DFT results

TASK run on an O vacancy with added F near the interface of SiO2 on relaxed Si0.25Ge0.75(001), 0.0 Å into the amorphous SiO2 from interface 1 (remark: one site in one model; shallow levels aren't counted; its depth differs with its charge) finished: preferred charge state in the p-type limit (Fermi level at the Si0.25Ge0.75 VBM) = 0.00 e, q(EF = E_CBM), Si0.25Ge0.75 = -1 e